Simulation summary

Compound & Symmetry & Method & Result \\
\hline
Ca₃Si₂As₄ & P2₁/c & r2SCAN & E_hull 0.0 meV per atom; crystal binding energy relative to isolated atoms 4.00 eV/atom; density 3.69 g/cm3 \\
MnGaIBr4 & P-1 & r2SCAN+U+rVV10 & Mn 3d PDOS per atom integrated over occupied states 5.2; normalized first moment of the occupied Mn 3d projected density of states about the VBM -3.78 eV; Ga 4s PDOS per atom integrated over occupied states 1.0; normalized first moment of the occupied Ga 4s projected density of states about the VBM -8.20 eV; Ga 4p PDOS per atom integrated over occupied states 1.6; I 5p PDOS per atom integrated over occupied states 5.5 \\
Sc6Ni16Ga7 & Fm-3m & r2SCAN & bulk modulus K 146 GPa \\
FeInTeO₆ & P4₂nm & HSE06 & largest sphere-integrated Fe moment magnitude 4.09 μ_B \\
BaScPd₂ intermetallic & P4/mmm & r2SCAN & unscreened intraband plasma energy 4.36 eV; lowest principal unscreened plasma frequency 3.48 eV; lowest plasmon frequency 9.34 eV; LSPR quality factor −ε′/ε″ (λ = 633 nm) 0.46; fraction of incident sunlight absorbed by an opaque specimen 44 %; VLT (10 nm film) 36 % \\
HfAg₄Zn₅ intermetallic & P4/mmm & r2SCAN & interband imaginary permittivity ε″ at 3 eV 12; interband imaginary permittivity ε″ at 5 eV 5.2 \\
barium yttrium technetium oxide (Ba₃YTc₂O₉) & P6₃/mmc & r2SCAN & DOS at the Fermi level 0.39 per eV per atom \\
Y₆CTe₃Se₂ & C2/m & r2SCAN+rVV10 & orbital-resolved DOS at E_F for Y 4d (eV⁻¹ per Y atom) 0.69; orbital-resolved DOS at E_F for C 2p (eV⁻¹ per C atom) 0.064; orbital-resolved DOS at E_F for Te 5s (eV⁻¹ per Te atom) 0.007; orbital-resolved DOS at E_F for Te 5p (eV⁻¹ per Te atom) 0.079; orbital-resolved DOS at E_F for Se 4p (eV⁻¹ per Se atom) 0.050 \\